Simulation summary

| Crystal | Symmetry | System | Method | Remark | Result |
|---|---|---|---|---|---|
| α-aluminium oxide | R-3c, No. 167 | (Cl<sub>O</sub> + La<sub>Al</sub>) complex, ground-state configuration in each charge state | DFT (r2SCAN) | not checked against measurements | ΔV<sub>rel</sub> (q = +1, E<sub>F</sub> = E<sub>V</sub>) 29.2 Å^3; ΔV<sub>rel</sub> (q = +1, E<sub>F</sub> = E<sub>C</sub>) 37.2 Å^3; formation energy shift per percent of tensile biaxial (001) strain, q = +1, at E<sub>F</sub> = E<sub>V</sub> -793 meV/%; strain derivative of the defect formation energy for uniaxial stress along [100] (tensile strain positive), charge state +1, E<sub>F</sub> at the VBM, minimum over defect orientations -294 meV/%; strain coefficient of the formation energy (tension positive) for uniaxial loading along [100] with free lateral relaxation, most positive over orientations, charge +1, Fermi level at E<sub>V</sub> -263 meV/% |
| 4H-SiC | P63mc | S on C's site next to interstitial F, in its lowest form at each charge | DFT (r2SCAN) | not checked against measurements | ΔV<sub>rel</sub> (q = -1, E<sub>F</sub> = E<sub>V</sub>) 18.7 Å^3; ΔV<sub>rel</sub> (q = -1, E<sub>F</sub> = E<sub>C</sub>) 18.3 Å^3; formation energy shift per percent of tensile biaxial (001) strain, q = -1, at E<sub>F</sub> = E<sub>V</sub> -454 meV/%; strain derivative of the defect formation energy for uniaxial stress along [100] (tensile strain positive), charge state -1, E<sub>F</sub> at the VBM, minimum over defect orientations -190 meV/%; strain coefficient of the formation energy (tension positive) for uniaxial loading along [100] with free lateral relaxation, most positive over orientations, charge -1, Fermi level at E<sub>V</sub> -166 meV/% |